Calculated properties

DFT-PBEsol predicts that AsGa2Sb (space group No. 160) has a unit-cell parameter a of 4.167 Å and a lattice parameter c of 40.83 Å. rev-vdW-DF2 gives a neutral Se antisite on the Sb site (next to 3 Sb and 3 Se) in GeSb2Se2Te2 (space group No. 160) (simulation box of 28 atoms) a mean outward relaxation of the nearest neighbours around the defect of 0.035 Å and a largest atomic shift in the host crystal of 0.169 Å. vdW-DF-cx predicts that rocksalt BiLu has a formation energy of -0.8 eV per atom. DFT-PBEsol predicts that a neutral native W interstitial in AlLiO8W2 (space group No. 3) (24-atom supercell, elemental reference states) (remark: doubtful: it includes the strain energy of another functional's geometry) has a formation enthalpy of 2.4 eV. WC gives a Zr atom occupying a Sc lattice site in Mo4ScTa (space group No. 216) (substitution level 1/4) a density of states within about 0.4 eV of the Fermi energy of 0.589 states/eV per atom. MACE-MPA-0 (machine-learned potential) predicts that a neutral native Hg interstitial in Hg3SSe3Te2Zn3 (space group No. 157) (36-atom supercell, elemental reference states) has a formation enthalpy of 1.6 eV. rSCAN predicts that a (111) slab of cubic F2Sr (space group No. 225) (thickness t = 6.8 Å) (remark: doubtful: it includes the strain energy of another functional's geometry) has a surface energy σ of 0.4 J/m^2. As measured, the (111) surface of F2Sr (Fm-3m) has a surface energy of 0.43 J/m² (single crystal, (111) face, cleavage). DFT-PBEsol predicts that the (0001) surface of Ni3Sn (space group P63/mmc) (8.4 Å film) (remark: doubtful) has a density of states within about 0.2 eV of the Fermi energy of 0.924 states/eV per atom. DFT-PBE predicts that a neutral Pb vacancy defect in O6Pb2TiZr (space group No. 99) (simulation box of 30 atoms) has a mean outward relaxation of the nearest neighbours around the defect of -0.014 Å and a largest atomic shift in the host crystal of 0.650 Å. DFT (r2SCAN) gives a Si atom occupying a C lattice site (site 2 of 3) in C3N5Zr8 (space group No. 8) (substitution level 1/9) a ΔE_sub of 3.6 eV. DFT (r2SCAN) predicts that a (001) slab of B1 CNb (thickness t = 11.1 Å) has a nearest-neighbor distance averaged over all atoms of 2.184 Å, an extent of the slab's atomic coordinates along the surface normal of 9.067 Å and a minimum interatomic distance of 2.099 Å. DFT-PBEsol predicts that the (110) surface of diamond cubic Si (space group Fd-3m) (9.6 Å film, hydrogen-capped) has a calculated E_gap of 0.9 eV. Experimentally, bulk Si (adamantine, Fd-3m) has a band gap of 1.12 eV (300 K).